With r2SCAN+rVV10, we obtain for TlPH2Se2 (space group No. 12) a Tl 6s orbital occupancy per atom of 1.9, a thallium 6s band centre (filled states only, valence band top at zero) of -4.20 eV, a Tl 6p orbital occupancy per atom of 0.9, a P 3p orbital occupancy per atom of 3.0, a H 1s orbital occupancy per atom of 0.9 and a hydrogen 1s band centre (filled states only, valence band top at zero) of -5.99 eV.
Calculations on Ca2CoNpO6 (space group No. 14) with r2SCAN+U yield a site-projected magnetic moment of Co of 2.58 Bohr magnetons and a site-projected magnetic moment of Np of 1.17 Bohr magnetons.
With r2SCAN, we obtain for EuPtIn (space group No. 62) a Eu 5d orbital occupancy per atom of 1.7, an EF-referenced center of mass of the occupied Eu 5d partial DOS of -2.93 eV, a Eu 4f orbital occupancy per atom of 6.8, an EF-referenced center of mass of the occupied Eu 4f partial DOS of -0.35 eV, a Pt 5d orbital occupancy per atom of 9.0 and an EF-referenced center of mass of the occupied Pt 5d partial DOS of -3.17 eV.
Calculations on Sc6MgPd5 (space group No. 71) with r2SCAN yield an unscreened free-carrier plasma energy ħω_p of 4.20 eV, a lowest principal unscreened plasma frequency of 3.43 eV, a lowest plasmon energy of 11.91 eV, a LSPR quality factor −ε′/ε″ (λ = 633 nm) of 0.53, a solar absorptance αs (opaque) of 40 % and a daylight transmission at 10 nm thickness of 52 %.
Calculations on Y3Cr8Al28 (space group No. 12) with r2SCAN yield a density of electronic states at εF of 0.36 per eV per atom.
With r2SCAN shifted to the HSE06 gap, we obtain for RbSnH3 (space group No. 62) an optical absorption edge at 1 μm⁻¹ (direct transitions only) of 3.17 eV, a computed absorption edge offset above Eg of 0.02 eV, an optical absorption edge at 10 μm⁻¹ (direct transitions only) of 3.35 eV, an α_direct at λ = 589 nm of 0.00 per μm and an ideal solar cell efficiency for a 0.5 μm thick absorber with direct absorption only of 3.0 %.
With r2SCAN, we obtain for BaFePu2N4 (space group No. 63) a Ba 5p orbital occupancy per atom of 5.9, an EF-referenced center of mass of the occupied Ba 5p partial DOS of -13.10 eV, a Fe 3d orbital occupancy per atom of 6.1, an EF-referenced center of mass of the occupied Fe 3d partial DOS of -3.74 eV, a Pu 6d orbital occupancy per atom of 1.7 and an EF-referenced center of mass of the occupied Pu 6d partial DOS of -3.22 eV.
With r2SCAN, we obtain for CrAu5 (space group No. 38) an average partial charge on chromium by Bader partitioning of 0.93 e and an average partial charge on gold by Bader partitioning of -0.19 e.
With r2SCAN+rVV10, we obtain for Cs3Na2CeBr9 (space group P-3m1) a minimum Na–Br interatomic distance of 2.74 Å, a minimum Ce–Br interatomic distance of 2.77 Å and a minimum Cs–Br interatomic distance of 3.63 Å.
Calculations on RbCuHfTe2S (space group No. 63) with r2SCAN+rVV10 yield a rubidium electric field gradient (Vzz) of 3.99 ×10²¹ V/m², a ηQ(Rb) of 0.19, a magnitude of e²qQ/h at the Rb site of 12.9 MHz, a highest ν_NQR(Rb) of 6.47 MHz, a copper electric field gradient (Vzz) of 2.97 ×10²¹ V/m² and a ηQ(Cu) of 0.74.
With r2SCAN, we obtain for Ca6CuAg5 (space group No. 65) a 400–700 nm absorption cross section per volume of a sphere in water in the small-particle limit of 45 μm²/μm³ and a 700–1350 nm absorption cross section per volume of a sphere in water in the small-particle limit of 7.9 μm²/μm³.
With r2SCAN+U, we obtain for NaMo2O2(PO4)(P2O7) (space group No. 14) an elastic constant C44 of 41.6 GPa, an elastic constant C55 of 31.4 GPa, an elastic constant C66 of 24.2 GPa, an elastic constant C15 of 14.9 GPa, an elastic constant C25 of 4.0 GPa and an elastic constant C35 of 6.8 GPa.
Calculations on CeThPu2N4 (space group P2/m) with r2SCAN yield an E_f of -1.67 eV atom⁻¹.
With r2SCAN, we obtain for Zr2GeTe (space group R3m) a Drude plasma energy ħΩ_p of 0.96 eV, a square root of the mean-square Fermi velocity of 3.03 ×10⁵ m/s, a product of resistivity and mean free path of 173 ×10⁻¹⁶ Ω m², a ħω_p,min of 0.74 eV, a largest principal plasma frequency of 1.05 eV and a ρλ along the most favorable axis of 144 ×10⁻¹⁶ Ω m².
Calculations on trigonal SrGe2 with r2SCAN yield an E_f of -0.57 eV atom⁻¹.
With r2SCAN, we obtain for La3ZnIn2 (space group No. 164) a Drude plasma energy ħΩ_p of 2.63 eV, a square root of the mean-square Fermi velocity of 2.92 ×10⁵ m/s, a product of resistivity and mean free path of 27.3 ×10⁻¹⁶ Ω m², a ħω_p,min of 2.58 eV, a largest principal plasma frequency of 2.72 eV and a ρλ along the most favorable axis of 25.0 ×10⁻¹⁶ Ω m².